A neutral Nb self-interstitial in LaYNb2O8 [C2, monoclinic] (supercell size: 24 atoms) was studied in GGA-PBEsol, where its net spin magnetization integrated over the cell equals 1 Bohr magnetons and its largest local spin magnetic moment μ_spin equals 0.395 Bohr magnetons. CaBrCl [P2/m, monoclinic] was studied in r²SCAN, where its minimum nearest-neighbour distance equals 2.745 angstrom. Within PET-OMAD-S (machine-learned potential), PtSn4 [Ccce, orthorhombic] is found to have a ΔEf of -0.33 eV/atom. Within GGA-PBEsol, the CuPt-ordered InP0.5As0.5(11-20) surface (10.6-Å-thick slab) is found to have a surface energy σ of 0.61 J/m². the Li4AuCuSb2(11-20) surface [R3m, rhombohedral] (9.0-Å-thick slab) was studied in GGA-PBEsol, where its CBM depth below vacuum equals 3.33 eV. Within r2SCAN+D4, a sheet of BiSbSe2Te [R3m, rhombohedral] (2L) (remark: doubtful) is found to have a VBM depth below vacuum of 5.44 eV. Within r2SCAN+D3(BJ), MoTeSe [C2/m, monoclinic] is found to have an orientationally averaged effective hole mass (harmonic average) of 1.175 m_0. A (111) film of Ti (about 14 Å thick, with Mo for the outermost Ti) was studied in GGA-PBE, where its WF equals 4.79 eV. the CuSnO2(100) surface [P4/nmm, tetragonal] (3.8-Å-thick slab) was studied in GGA-PBE, where its WF equals 4.41 eV. Within r2SCAN+D3(BJ), P substituting for S (next to 3 Ti) in TiMoS4 [P-6m2] (1 in 16) is found to have an energy of substitution of 2.45 eV. Within HSE, the NiWO4(001) surface [P2/c, monoclinic] (9.8-Å-thick slab) is found to have a largest local spin magnetic moment μ_spin of 1.721 Bohr magnetons. ordered TiSi0.75Ge0.25 [P2/m, monoclinic] was studied in r²SCAN, where its DOS near EF (about ±0.4 eV) equals 0.531 states/eV per atom. Within DFT-LDA, P substituting for O in a sheet of NaOH (25% P) (remark: doubtful) is found to have a WF of 4.78 eV. Within GGA-PBE, Ti2MoSi6 [C222] is found to have a cell volume per atom of 14.0 Å³ per atom. Within PET-OMat-S (machine-learned potential), a Pb atom occupying a Sc lattice site (site 1 of 2) in GaSc3O6 [R-3, rhombohedral] (1 out of 12) is found to have an energy of substitution of 7.57 eV. Within PET-OMat-S (machine-learned potential), a Fe atom occupying an Al lattice site in ordered In0.75Al0.25P [R3m, rhombohedral] (1 out of 4) is found to have an energy of substitution of 2.08 eV. A (110) film of Ni2AuSn (ca. 9 Å thick, outermost tin exchanged for bismuth) was studied in GGA-PBEsol, where its DOS near EF (about ±0.2 eV) equals 0.627 states/eV per atom. Within GGA-PBE, a sheet of HfSSe [P3m1, trigonal] (3L) (remark: doubtful) is found to have a VBM depth below vacuum of 5.80 eV. Within r²SCAN, MgCdSSe [P3m1, trigonal] is found to have a calculated maximum bandgap in the neighbourhood of the Fermi energy of 2.272 eV and a calculated E_LUMO − E_HOMO of 2.272 eV. Within GGA-PBE, C [Fd-3m, cubic] is found to have a calculated maximum bandgap in the neighbourhood of the Fermi energy of 4.140 eV and a calculated E_LUMO − E_HOMO of 4.140 eV. Experimentally, it has a band gap of 5.3 eV (diamond, 298 K). Within GGA-PBE, a neutral Zn monovacancy (site 5 of 7) in HgZn7S6Se2 [Cm, monoclinic] (supercell size: 32 atoms) is found to have a mean outward NN displacement Δr around the defect of -0.068 angstrom and a maximum host-atom displacement of 0.174 angstrom. Within Stillinger-Weber (force field), Cd6Se2STe3 [P31m] is found to have a bulk elastic modulus of 48 GPa. Within r²SCAN, the (0001) surface of geikielite (MgTiO3) [R-3] (14.0 Å film) is found to have a calculated band gap Eg of 2.88 eV. In experiments on bulk MgTiO3 (geikielite, R-3), the band gap is 3.7 eV. Within PBEsol+SOC, a Ga atom occupying a Si lattice site (next to 6 Ti) in TaTi2C2Si [P3m1, trigonal] (Ga doping level: 16.7%) is found to have a DOS near EF (about ±0.4 eV) of 0.342 states/eV per atom.